DFT results

Crystal & Space group & System & Theory & Remark & Result \\
\hline
cubic BAs & F-43m & Pb on B's site & r²SCAN with HSE06 band edges & a further charge may be stable; this method missed its lab check & upper limit of the stable charge-state range 1 e; lowest thermodynamically stable charge state 0.00 e \\
aluminum-doped wurtzite ZnO (12.5% of the cation sites) with 6.25% compensating cation vacancies & - & 0 GPa, one Zn$_{39}$Al$_6$O$_{48}$ quasirandom supercell, spatially uniform +P to −P switching through P6_3/mmc & r²SCAN+rVV10 & - & P$_s$ = ΔP/2 along the c axis 83.4 μC/cm²; average displacement of the anions with respect to the cations 1.193 Å; path-averaged effective charge of an anion -1.99 e \\
polar Pca2_1 Hf$_{0.5}$Zr$_{0.5}$O$_2$(001) slab between the O faces of two RuO$_2$(100) electrodes shorted together & - & 8 cation planes thick, ordered alloy, rutile RuO2 strained to fit the film, abrupt single-domain model, polarization counted from cubic fluorite, with 1/2 O added and 1/2 H added for each outermost cation at its top interface, polarized away from the top interface & r²SCAN+rVV10 & the same calculation in HSE06 missed its lab check; sensitive to spin; the film became distorted at an interface & electron barrier Φ$_e$ at the interface with negative bound polarization charge 3.86 eV; E$_C$ − E$_F$ at the interface that the polarisation points towards 2.19 eV; p-type SBH (polarization away from the interface) 0.75 eV; Schottky barrier for holes Φ$_{Bp}$ (P toward the contact) 2.42 eV \\
AlHCl on Al/Cu-terminated η2-CuAl(001) (axis setting b < c < a) & - & - & rev-vdW-DF2 & - & Bader charge on the adsorbate (net) -0.16 e; adsorption-induced work function shift Δφ for a surface area of 1.23 nm² per adsorbate 0.75 eV; wavenumber of the stiffest harmonic adsorbate mode 1475 cm-1 \\